Task: estimate the HISS result for C on Si's site near the interface of SiO2 on 4H-SiC(11-20) (2.1 Å into the amorphous SiO2 from interface 2, at a site bonded to 4 O) (remark: one site in one model; not converged with the cell's size; the same calculation in HSE06 missed its lab check).
Answer: Hubbard U of the defect level, U_eff, with q = +1 as the middle charge state 0.43 eV

Task: estimate the TASK result for C on Hf's site near the interface of amorphous HfO2 on amorphous SiO2 (0.1 Å into the amorphous SiO2 from interface 2, at a site bonded to 7 O) (remark: one site in one model; includes a wider rearrangement of the stack; not converged with the cell's size; the same calculation in HSE06 missed its lab check).
Answer: Hubbard U of the defect level, U_eff, with q = 0 as the middle charge state 4.43 eV, Hubbard U of the defect level, U_eff, with q = -1 as the middle charge state -2.25 eV, Hubbard U of the defect level, U_eff, with q = -2 as the middle charge state 2.79 eV and Hubbard U of the defect level, U_eff, with q = -3 as the middle charge state -1.17 eV